HSE06-D3(BJ)//r2SCAN+rVV10 predicts that the reaction O-Zr(NMe2)3* + H → O-Zr(NMe2)2* + HNMe2 (ligand's removal by a hydrogen atom; following O-H* + Zr(NMe2)4 → O-Zr(NMe2)3* + HNMe2; the grafted Zr is bonded to one O and one OH of the surface) on low-cristobalite SiO2(101) with 4.9 single silanol groups per square nanometre (surface cell area 1.63 nm²) (remark: not checked against measurements; an electron probably moves on adsorption; the surface has already gained unpaired spins) has an E_ads before reaction (negative = bound) of -0.50 eV.

r2SCAN+rVV10 gives the reaction Si2H6(g) → SiH3* + SiH3* (dissociative adsorption) at two top atoms that surface each other across a trough (bare Si and bare Si) on otherwise H-covered Si(110) (1.25 nm² cell) (remark: not checked against measurements) an E_ads before reaction (negative = bound) of -0.27 eV and a reaction energy relative to the separated reactants of -2.38 eV.